Simulation summary

| compound | symmetry | method | result |
|---|---|---|---|
| Ir2MgThH6 | R-3m | r2SCAN | mean Bader basin volume (Th) 19.2 Å³; mean Bader basin volume (Mg) 4.9 Å³; mean Bader basin volume (Ir) 20.8 Å³; mean Bader basin volume (H) 5.0 Å³ |
| BiAg2KF8 | P-1 | r2SCAN | sizes of spin moments (with spin-orbit coupling, Ag) 0.53 μB |
| Fe2BiCaO6 | R3 | r²SCAN+U | magnetisation 0.093 T; spin polarisation at Fermi level 49 % |
| InAg2Ba3 | P4/mmm | r2SCAN | shear modulus 13.0 GPa; Young's modulus 33.3 GPa; Poisson ratio 0.28; density 5.79 g/cm³; hydrostatic bulk modulus 25.0 GPa; universal anisotropy index 0.28 |
| CaLaAu3 | Cmcm | r2SCAN | elastic constant (C11) 74.9 GPa; elastic constant (C12) 40.4 GPa; elastic constant (C13) 56.2 GPa; elastic constant (C22) 109 GPa; elastic constant (C23) 87.1 GPa; elastic constant (C33) 93.7 GPa |
| Zr5Mg | P-62m | r2SCAN | energy of formation 0.1 eV/atom |
| yavapaiite (ferric potassium sulfate) | - | r²SCAN+U | mean Bader charge (K) 0.91 e; mean Bader charge (Fe) 2.07 e; mean Bader charge (S) 4.11 e; mean Bader charge (O) -1.40 e |
| CuYSrTe3 | P2_1/m | r²SCAN+rVV10 | hole mass (along b) 0.27 m_e; hole mass (at 9° from [101]) 2.7 m_e; hole mass (at 6° from [10−1]) 21 m_e |